Calculated properties

crystal; space group; case; method; remark; result; lab value
monoclinic CsRbCl₈; Pc, monoclinic; -; DFT-PBE; doubtful; direction-averaged hole mass mh (harmonic mean) 4.818 m0; -
tetragonal ScSi₂TaO₈; I-4m2, tetragonal; -; DFT-PBE; -; direction-averaged hole mass mh (harmonic mean) 2.598 m0; -
2H-ZnSe; -; -0.75% biaxial strain in the (0001) plane; DFT-PBE; -; "direction-averaged hole mass mh (harmonic mean) 0.268 m0; E(ε) − E(0) 0.847 meV per atom; mean biaxial stress (tension positive) -0.716 GPa"; unstrained ZnSe (F-43m): hole mass 0.6 m_e (density-of-states)
cubic perovskite CsCdF₃; -; -; PW91; doubtful; direction-averaged hole mass mh (harmonic mean) 0.950 m0; -
monoclinic Mo₂SSe₂Te; Cm, monoclinic; -; r2SCAN+D3(BJ); -; direction-averaged hole mass mh (harmonic mean) 1.052 m0; -
rhombohedral InGaS₃; R3c, rhombohedral; -; PBEsol+D3(BJ); doubtful: the gap is so narrow that the bands may be inverted; direction-averaged hole mass mh (harmonic mean) 0.621 m0; -
spinel Ge₃N₄; -; -; DFT-PBEsol; doubtful; direction-averaged hole mass mh (harmonic mean) 0.755 m0; -
hexagonal AlB₃As₄; P-6m2, hexagonal; -; DFT-r2SCAN; -; direction-averaged hole mass mh (harmonic mean) 0.500 m0; -
K2CaC2O6; R-3m; -1.5% biaxial strain in the (0001) plane; DFT (LDA); -; "direction-averaged hole mass mh (harmonic mean) 1.930 m0; E(ε) − E(0) 2.661 meV per atom; mean biaxial stress (tension positive) -2.222 GPa"; -
CuAu-ordered Ga₂PAs; -; -; DFT-PBE; -; direction-averaged hole mass mh (harmonic mean) 0.110 m0; -
rhombohedral MoSeTe; R3m, rhombohedral; -; rev-vdW-DF2; -; "direction-averaged hole mass mh (harmonic mean) 1.043 m0; G_VRH 29.91 GPa; VRH-averaged elastic modulus E 73.43 GPa; C11 145.9 GPa; C12 37.69 GPa"; -
monoclinic W₃MoSe₄Te₃S; Pm, monoclinic; +1.12% shear strain between [100] and [010]; PBE+D3(BJ); -; "direction-averaged hole mass mh (harmonic mean) 1.112 m0; E(ε) − E(0) 0.608 meV per atom; shear stress τ 0.825 GPa"; -
BaPbTi2O6; Amm2; -; DFT-PBE; doubtful; direction-averaged hole mass mh (harmonic mean) 0.931 m0; -
monoclinic MgZn₄O₅; Cm, monoclinic; -1% biaxial strain in the (100) plane; AM05; -; direction-averaged hole mass mh (harmonic mean) 0.557 m0; -
calcite-type CdCO₃; -; -; DFT-PBE; -; direction-averaged hole mass mh (harmonic mean) 1.805 m0; -
rhombohedral Sb₂Te₂S; R3m, rhombohedral; -; DFT (LDA); -; "direction-averaged hole mass mh (harmonic mean) 0.255 m0; G_VRH 29.15 GPa; VRH-averaged elastic modulus E 72.95 GPa; C11 94.03 GPa; C12 29.55 GPa"; -
monoclinic HfZrTi₂O₈; Pm, monoclinic; -; DFT-PBEsol; doubtful; direction-averaged hole mass mh (harmonic mean) 1.199 m0; -
CdZnCl4; -; sheet, +2.4% biaxial strain in its plane; DFT (LDA); doubtful; direction-averaged hole mass mh (harmonic mean) 1.161 m0; -
orthorhombic Pb₃HfTi₂O₉; Cmmm, orthorhombic; -; PBE+U; doubtful; direction-averaged hole mass mh (harmonic mean) 0.456 m0; -
delafossite CuTaN₂; -; -; RPBE+U; -; direction-averaged hole mass mh (harmonic mean) 0.327 m0; -
trigonal ZrSiC₂; P3m1, trigonal; -; DFT-PBE; doubtful; direction-averaged hole mass mh (harmonic mean) 0.788 m0; -
trigonal CsTlTiH₆; P3m1, trigonal; -; DFT-PBEsol; -; "direction-averaged hole mass mh (harmonic mean) 2.176 m0; G_VRH 11.06 GPa; VRH-averaged elastic modulus E 27.49 GPa; C11 41.13 GPa; C12 9.53 GPa"; -
SiO2; P6222; +1.5% uniaxial strain along [1-100]; GLLB-SC; doubtful; direction-averaged hole mass mh (harmonic mean) 3.036 m0; -
GaAl7As4Sb4; Cm; +3% biaxial strain in the (100) plane, other dimensions held; optB88-vdW; -; direction-averaged hole mass mh (harmonic mean) 0.146 m0; -
orthorhombic ZnCdSeTe; Pmm2, orthorhombic; -1% uniaxial strain along [010]; PBE+D3(BJ); -; direction-averaged hole mass mh (harmonic mean) 0.177 m0; -
trigonal LaLuSc₂O₆; P-3m1, trigonal; -; DFT-PBEsol; -; direction-averaged hole mass mh (harmonic mean) 1.974 m0; -
Sn3SeO6; P-1; -1.6% biaxial strain in the (001) plane; DFT (LDA); doubtful; direction-averaged hole mass mh (harmonic mean) 1.807 m0; -
orthorhombic HfWO₅; Pmn2₁, orthorhombic; at 4 GPa; DFT-PBE; doubtful; direction-averaged hole mass mh (harmonic mean) 1.587 m0; -
orthorhombic WMo₃S₈; Imm2, orthorhombic; +2% biaxial strain in the (010) plane; PBE+D3(BJ); -; "direction-averaged hole mass mh (harmonic mean) 0.612 m0; E(ε) − E(0) 11.50 meV per atom; mean biaxial stress (tension positive) 5.359 GPa"; -
tetragonal Li₃PS₄; I-42m, tetragonal; at 5 GPa; DFT-PBE; -; direction-averaged hole mass mh (harmonic mean) 1.194 m0; -
alpha-Si3N4; P31c; +2.4% biaxial strain in the (11-20) plane, other dimensions held; GFN1-xTB (tight binding); doubtful; direction-averaged hole mass mh (harmonic mean) 2.436 m0; -
orthorhombic Ge₂O₃; Cmcm, orthorhombic; -; DFT-PBE; -; direction-averaged hole mass mh (harmonic mean) 1.683 m0; -